Calculated properties

Within DD-RSH-CAM, a missing Te atom in BaAgTeF (P4/nmm, #129) is found to have a transition level above valence band (-1/-2) of 2.67 eV and a transition level below conduction band (-1/-2) of 0.44 eV. A (0 1 0) slab of Co6Al5Si (Cmmm, #65) (Co2Al2 termination above Co2AlSi) was studied in DFT (r2SCAN), where its surface energy equals 2.19 J/m2. A configurationally random alloy of Ag0.254Ir0.746 (Fm-3m, #225) was studied in DFT (r2SCAN), where its volume equals 14.9 Å³/atom. A neutral missing O atom in La3YO6 (Ia-3, #206) (at the O-rich extreme) was studied in DFT (r2SCAN), where its formation energy equals 6.54 eV. A (1 1 0) slab of Bi2O2(SeO4) (Ccce, #68) (O termination above Bi, from the bulk band edges) was studied in DFT (r2SCAN), where its electron affinity equals 4.09 eV. Within DFT (r2SCAN), a (1 1 2) slab of scheelite-type RbReO4 (O termination above O and O) is found to have a surface energy of 0.20 J/m2. A (0 0 1) slab of AgPdRhO4 (Imma, #74) (Ag termination above 2 O, from the bulk band edges) was studied in hybrid DFT (HSE06), where its ionization energy equals 5.93 eV. F on S's site in antifluorite Na2S (Fm-3m) was studied in r2SCAN with HSE06 band edges, where its zero phonon line (hole capture at charge 0) equals 2.93 eV, its relaxation energy (hole capture at charge 0) equals 0.76 eV, its mean phonon energy (hole capture at charge 0) equals 26 meV, its lower bound on the Huang Rhys factor (hole capture at charge 0) equals 28.9, its classical barrier to nonradiative capture (hole capture at charge 0) equals 1.54 eV and its emission peak if radiative (hole capture at charge 0) equals 2.17 eV. Within hybrid DFT (HSE06), a La substitutional on Sr in SrCuScSe2S (Cmcm, #63) (remark: further charges may be stable) is found to have a transition level above valence band (+1/0) of 1.59 eV and a transition level below conduction band (+1/0) of 0.03 eV. A Ta self-interstitial in LiTa3O8 (C2/c, #15) was studied in r2SCAN with HSE06 band edges (remark: further charges may be stable), where its transition level above valence band (+5/+3) equals 3.85 eV, its transition level below conduction band (+5/+3) equals 1.09 eV, its transition level above valence band (+3/+2) equals 4.17 eV, its transition level below conduction band (+3/+2) equals 0.78 eV, its transition level above valence band (+2/+1) equals 4.62 eV and its transition level below conduction band (+2/+1) equals 0.32 eV. Within hybrid DFT (HSE06), Si on Cu's site in La3CuSiSe7 (P63) is found to have a transition level above valence band (+3/+2) of 0.35 eV, a transition level below conduction band (+3/+2) of 1.92 eV, a transition level above valence band (+2/+1) of 0.95 eV and a transition level below conduction band (+2/+1) of 1.32 eV. A Li substitutional on Zn in Ca2ZnO3 (Cmc21, #36) (in the growth environment that most promotes this defect) was studied in r2SCAN with HSE06 band edges, where its formation energy with Fermi level in mid gap equals 0.40 eV.